* β-Si3N4(0001) with 6.0 NH2 and 6.0 NH per nm², reaction Co(CO)3(NO) → Co(CO)2(NO)* + CO (neutral ligand's displacement), 1.50 nm² cell: transition-state theory on r²SCAN+rVV10 (remark: not checked against measurements; a higher saddle may lie on the way) log10 k$_{ads}$→TS (k in s⁻¹) at 300 °C 3.2, log10 k$_{ads}$→TS (k in s⁻¹) at 400 °C 4.6
* α-cristobalite SiO2(101) with 4.9 single silanols per nm², reaction La-O-H* + ZnEt2 → La-O-ZnEt* + C2H6 (next cycle's ligand exchange; following O-H* + LaCp3 → O-La(C5H5)2* + CpH and then O-La(C5H5)2* + H2O → O-La(C5H5)(OH)* + CpH and then O-La(C5H5)(OH)* + H2O → O-La(OH)2* + CpH; the grafted La is bonded to two O and two OH of the surface), 1.63 nm² cell: transition-state theory on HSE06-D3(BJ)//r²SCAN+rVV10 (remark: r2SCAN+rVV10 missed its lab check on barriers; a higher saddle may lie on the way; other bonds change too; the starting surface has a lower form) log10 surface reaction rate constant (s⁻¹, from the adsorbed state, 100 °C) 6.1, log10 surface reaction rate constant (s⁻¹, from the adsorbed state, 200 °C) 7.5, log10 surface reaction rate constant (s⁻¹, from the adsorbed state, 300 °C) 8.5, log10 surface reaction rate constant (s⁻¹, from the adsorbed state, 400 °C) 9.2
* clean TiO$_{2}$(110) surface of rutile, reaction N2H4 → NHNH2* + H* (dissociative adsorption), 1.15 nm² supercell: transition-state theory on RPBE//r²SCAN+rVV10 (remark: r2SCAN+rVV10 missed its lab check on barriers; sensitive to the slab's thickness) log10 k$_{ads}$→TS (k in s⁻¹) at 100 °C 4.8, log10 k$_{ads}$→TS (k in s⁻¹) at 200 °C 6.4, log10 k$_{ads}$→TS (k in s⁻¹) at 300 °C 7.5, log10 k$_{ads}$→TS (k in s⁻¹) at 400 °C 8.2
* otherwise hydrogen-terminated Ge(110) surface, reaction AsH2* + H* → AsH* + H2(g) (elimination from an adsorbed fragment; the group's H leaves with the other site's H) at two bonded surface atoms (Ge-AsH2 and Ge-H), 1.36 nm² supercell: transition-state theory on rev-vdW-DF2//r²SCAN+rVV10 (remark: not checked against measurements) decadic logarithm of the kinetic constant for passing over the barrier, k in s⁻¹, at 300 °C 1.5, decadic logarithm of the kinetic constant for passing over the barrier, k in s⁻¹, at 400 °C 3.4, decadic logarithm of the kinetic constant for passing over the barrier, k in s⁻¹, at 500 °C 4.8
* otherwise hydrogen-terminated Si(110) surface, reaction CH3* + H* → CH4(g) (recombinative desorption) at two top atoms that face each other across a trough (Ge-CH3 and Ge-H), 1.25 nm² supercell: transition-state theory on HSE06-D3(BJ)//r²SCAN+rVV10 with a ωB97M-V cluster correction (remark: r2SCAN+rVV10 missed its lab check on barriers; a state with two lone dangling bonds may have a lower, spin-polarized form) decadic logarithm of the kinetic constant in 1/s from the starting configuration of the reaction path at 400 °C -7.1, decadic logarithm of the kinetic constant in 1/s from the starting configuration of the reaction path at 600 °C -2.5, decadic logarithm of the kinetic constant in 1/s from the starting configuration of the reaction path at 800 °C 0.4, decadic logarithm of the kinetic constant in 1/s from the starting configuration of the reaction path at 1000 °C 2.4
* bare (0001)-oriented α-Al$_{2}$O$_{3}$ substrate, reaction SiH3* → SiH2* + H* (further dissociation; following SiH3(NiPr2) → SiH3* + NiPr2*; the grafted Si is bonded to one O of the surface), 1.37 nm² supercell: transition-state theory on RPBE//r²SCAN+rVV10 (remark: not checked against measurements) decadic logarithm of the kinetic constant for passing over the barrier, k in s⁻¹, at 100 °C 8.0, decadic logarithm of the kinetic constant for passing over the barrier, k in s⁻¹, at 200 °C 8.9, decadic logarithm of the kinetic constant for passing over the barrier, k in s⁻¹, at 300 °C 9.4, decadic logarithm of the kinetic constant for passing over the barrier, k in s⁻¹, at 400 °C 9.8